BiSb2ScTe6, neutral V_Te (site 4 of 6) in a sheet, cell size N_atoms = 20 / DFT (PBEsol) / distance between the outermost atomic planes: 7.229 Å / average outward relaxation of the first-neighbor shell around the defect: -0.129 Å / largest displacement of a host atom: 0.302 Å
SSeW, Cr_W in a sheet, with 8.33% chromium / DFT (PBEsol) (remark: doubtful) / distance between the outermost atomic planes: 3.254 Å / mean dopant–neighbour distance over the 6 closest atoms: 2.374 Å / per-atom area change ΔA/A_0: -0.544 %